DFT results

Crystal; System; Functional; Remark; Result
CH2OH* → CHOH* + H* on Co/Si-terminated CoSi(100); -; r2SCAN+rVV10//rev-vdW-DF2; "the same calculation in rev-vdW-DF2 missed its lab check; the slab's lower magnetic state isn't used"; reaction barrier measured from the adsorbed reactant 0.56 eV
O-adsorbed δ-Ni2Si(100) (Ni termination, axis order b < a < c); 1.05 nm² cell; r2SCAN+rVV10//rev-vdW-DF2; "not checked against measurements; may be too high, as it was run without spin"; "ΔE_f per adsorbate at 1.0 nm^-2 vs. O2(g), mean -2.83 eV; ΔE_f per adsorbate at 3.8 nm^-2 vs. O2(g), mean -2.82 eV; ΔE_f per adsorbate at 5.7 nm^-2 vs. O2(g), mean -2.70 eV"